Computed values

Calculations on an O atom (bonded to 2 Ga and 1 Zn; 3.30 Å from the defect) at interstitial H (charge -1; as H on metal; nearest metals Zn at 1.6 Å, In at 2.1 Å, Zn at 2.8 Å, In at 3.0 Å and Ga at 3.3 Å) in a-InGaZnO$_{4}$ with HSE06 on r²SCAN geometries (remark: such values missed their lab check; a learned potential made the glass; usually not the lowest form at this charge; the sign means little, as η is near 1) yield a nuclear quadrupole coupling constant C_Q of ¹⁷O of -5.16 MHz.